Calculated properties

r²SCAN+rVV10 run on C₅H₅ClN₄ in Cmce, No. 64 finished: energy separation between the two highest valence bands = 0.00 eV
r²SCAN+rVV10 run on Au₂In₂Se₃S in C2, No. 5 finished: energy separation between the two highest valence bands = 0.11 eV
r²SCAN+rVV10 run on C₉H₁₄ClN₃O₃ in P2₁, No. 4 finished: energy separation between the two highest valence bands = 0.00 eV
DFT (r2SCAN) run on NaGaGeO4 in I-4 finished: energy separation between the two highest valence bands = 0.10 eV
DFT (r2SCAN) run on TbDyCu₂O₂Se₂ in P4mm, No. 99 finished: energy separation between the two highest valence bands = 0.00 eV
DFT (r2SCAN) run on Er(HSO₄)₃-II finished: energy separation between the two highest valence bands = 0.00 eV
DFT (r2SCAN) run on GaAlP2 in R3m finished: energy separation between the two highest valence bands = 0.00 eV
DFT (r2SCAN) run on barium calcium molybdenum nitride (Ba₉Ca₃Mo₄N₁₆) in P2₁, No. 4 finished: energy separation between the two highest valence bands = 0.00 eV
DFT (r2SCAN) run on yttrium oxide (Y₂O₃) in P2₁/m, No. 11 finished: energy separation between the two highest valence bands = 0.24 eV
r²SCAN+rVV10 run on potassium thallium lanthanum bromide (K₂TlLaBr₆) in R3, No. 146 finished: energy separation between the two highest valence bands = 0.69 eV
r²SCAN+rVV10 run on BaMgSbF in P4/nmm, No. 129 finished: energy separation between the two highest valence bands = 0.00 eV
r²SCAN+rVV10 run on Ca₂GeSe₄ in P2₁, No. 4 finished: energy separation between the two highest valence bands = 0.01 eV
r²SCAN+rVV10 run on (H3O)PF6 in P-1 finished: energy separation between the two highest valence bands = 0.02 eV
DFT (r2SCAN) run on LaAg(SO4)2 in P-1 finished: energy separation between the two highest valence bands = 0.00 eV
DFT (r2SCAN) run on Ba₇Zr(BO₃)₆ in R3̄, No. 148 finished: energy separation between the two highest valence bands = 0.00 eV
r²SCAN+rVV10 run on Au(HF2)F4 in C2 finished: energy separation between the two highest valence bands = 0.08 eV
DFT (r2SCAN) run on Cs₄GeO₄ in P1̄, No. 2 finished: energy separation between the two highest valence bands = 0.00 eV
DFT (r2SCAN) run on rubidium palladium sulfide (RbPd₂S₃) in R3̄m, No. 166 finished: energy separation between the two highest valence bands = 0.00 eV
DFT (r2SCAN) run on LuAM (Lu₄Al₂O₉) finished: energy separation between the two highest valence bands = 0.00 eV
DFT (r2SCAN) run on calcium lanthanum silver fluoride (Ca₂LaAgF₈) in I4/mmm, No. 139 finished: energy separation between the two highest valence bands = 0.00 eV
r²SCAN+rVV10 run on C₁₀H₁₄ClN₅O₄ in P2₁/m, No. 11 finished: energy separation between the two highest valence bands = 0.00 eV
DFT (r2SCAN) run on lutetium silver fluoride (LuAg₅F₈) in I4̄, No. 82 finished: energy separation between the two highest valence bands = 0.34 eV
DFT (r2SCAN) run on ZnO in I4/m finished: energy separation between the two highest valence bands = 0.16 eV
r²SCAN+rVV10 run on C₉H₆O₈Pb₂ in P1̄, No. 2 finished: energy separation between the two highest valence bands = 0.00 eV
r²SCAN+rVV10 run on C₃₈H₂₀N₄O₂ in P1̄, No. 2 finished: energy separation between the two highest valence bands = 0.00 eV
DFT (r2SCAN) run on Cs₂Zr(PO₄)₂ in P3̄m1, No. 164 finished: energy separation between the two highest valence bands = 0.00 eV
DFT (r2SCAN) run on LaAu(CO3)2 in C2/c finished: energy separation between the two highest valence bands = 0.00 eV
DFT (r2SCAN) run on lithium magnesium indium chloride (LiMgInCl₆) in P3̄1c, No. 163 finished: energy separation between the two highest valence bands = 0.00 eV
DFT (r2SCAN) run on lithium scandium chloride (Li₂ScCl₅) in Cmcm, No. 63 finished: energy separation between the two highest valence bands = 0.16 eV
DFT (r2SCAN) run on PbGa12O19 in P63/mmc finished: energy separation between the two highest valence bands = 0.00 eV
DFT (r2SCAN) run on Mg6CdZnO8 in P4/mmm finished: energy separation between the two highest valence bands = 1.12 eV
r²SCAN+rVV10 run on thallium gallium aluminum chloride (TlGaAl₂Cl₈) in P3̄m1, No. 164 finished: energy separation between the two highest valence bands = 0.43 eV